DFT results

[ωB97M(2)//PBE0-D3(BJ)] gaseous TiMe2: broken-symmetry (BS) singlet energy referenced to the triplet = 33.2 kJ mol⁻¹
[r2SCAN-D4//PBE0-D3(BJ)] gaseous TiI2: broken-symmetry (BS) singlet energy referenced to the triplet = 46.2 kJ mol⁻¹
[r2SCAN-D4//PBE0-D3(BJ)] gaseous ZrI2 (remark: a ground state's spin is unsure): broken-symmetry (BS) singlet energy referenced to the triplet = 17.5 kJ mol⁻¹
[ωB97M(2)//PBE0-D3(BJ)] gaseous WHF3: broken-symmetry (BS) singlet energy referenced to the triplet = 35.5 kJ mol⁻¹
[ωB97M(2)//PBE0-D3(BJ)] gaseous ZrH2 (remark: a ground state's spin is unsure): broken-symmetry (BS) singlet energy referenced to the triplet = 13.0 kJ mol⁻¹
[ωB97M(2)//PBE0-D3(BJ)] gaseous [MoCl5]2 (remark: a ground state's spin is unsure): broken-symmetry (BS) singlet energy referenced to the triplet = 0.5 kJ mol⁻¹
[PBE0-D3(BJ)] gaseous TiEt2: broken-symmetry (BS) singlet energy referenced to the triplet = 31.9 kJ mol⁻¹
[r2SCAN-D4//PBE0-D3(BJ)] gaseous WBr4: broken-symmetry (BS) singlet energy referenced to the triplet = 35.3 kJ mol⁻¹
[ωB97M(2)//PBE0-D3(BJ)] gaseous OsO2: broken-symmetry (BS) singlet energy referenced to the triplet = 24.5 kJ mol⁻¹
[PBE0-D3(BJ)] gaseous PdF2 (remark: spin-orbit coupling is treated only roughly; a ground state's spin is unsure): broken-symmetry (BS) singlet energy referenced to the triplet = 10.8 kJ mol⁻¹
[r2SCAN-D4//PBE0-D3(BJ)] gaseous RhF (remark: spin-orbit coupling is treated only roughly; the program warned about an electronic state): broken-symmetry (BS) singlet energy referenced to the triplet = 26.8 kJ mol⁻¹
[r2SCAN-D4//PBE0-D3(BJ)] gaseous MoH4: broken-symmetry (BS) singlet energy referenced to the triplet = 52.1 kJ mol⁻¹
[r2SCAN-D4//PBE0-D3(BJ)] gaseous MoCl4(NCMe)2, NCMe: acetonitrile: broken-symmetry (BS) singlet energy referenced to the triplet = 30.9 kJ mol⁻¹
[ωB97M-V//PBE0-D3(BJ)] gaseous RhI (remark: spin-orbit coupling is treated only roughly): broken-symmetry (BS) singlet energy referenced to the triplet = 29.0 kJ mol⁻¹
[PBE0-D3(BJ)] gaseous MoCl4(thf)2, thf: tetrahydrofuran: broken-symmetry (BS) singlet energy referenced to the triplet = 28.6 kJ mol⁻¹
[PBE0-D3(BJ)] gaseous NiCl2(AsH3): broken-symmetry (BS) singlet energy referenced to the triplet = 36.0 kJ mol⁻¹
[ωB97M-V//PBE0-D3(BJ)] gaseous NiBr2: broken-symmetry (BS) singlet energy referenced to the triplet = 65.0 kJ mol⁻¹
[ωB97M-V//PBE0-D3(BJ)] gaseous MoCl4: broken-symmetry (BS) singlet energy referenced to the triplet = 30.9 kJ mol⁻¹
[r2SCAN-D4//PBE0-D3(BJ)] gaseous [MoF5]2 (remark: a ground state's spin is unsure): broken-symmetry (BS) singlet energy referenced to the triplet = 0.5 kJ mol⁻¹
[ωB97M(2)//PBE0-D3(BJ)] gaseous NiF2: broken-symmetry (BS) singlet energy referenced to the triplet = 61.1 kJ mol⁻¹
[ωB97M-V//PBE0-D3(BJ)] gaseous MoHBr3: broken-symmetry (BS) singlet energy referenced to the triplet = 35.5 kJ mol⁻¹
[r2SCAN-D4//PBE0-D3(BJ)] gaseous IrI (remark: spin-orbit coupling is treated only roughly): broken-symmetry (BS) singlet energy referenced to the triplet = 35.0 kJ mol⁻¹
[r2SCAN-D4//PBE0-D3(BJ)] gaseous MoI4: broken-symmetry (BS) singlet energy referenced to the triplet = 37.2 kJ mol⁻¹
[PBE0-D3(BJ)] gaseous PtCl2 (remark: spin-orbit coupling is treated only roughly): broken-symmetry (BS) singlet energy referenced to the triplet = 25.1 kJ mol⁻¹